According to r²SCAN+U ΔSCF, scaled to measurement, BaLu2F8 (space group C2/m, No. 12) has a position of the lowest-energy 4f-5d absorption band of Eu(II) of 3.75 eV.